First-principles data

r2SCAN meta-GGA gives VWO4 in P21/m (4 + 4 superlattice) (remark: doubtful: the cells may differ in a second way, such as a distortion that only some of them made, so their differences needn't come from the stated change) an average bond length from W to its 6 closest atoms of 2.022 Å.